DFT results

crystal  space group  case  functional  V/N [Å³/atom]
orthorhombic CoCu4Ni2  Imm2  -  PBE  11
orthorhombic As2FeS4  Pnma  at 3 GPa  PET-OMAD-S (machine-learned potential)  16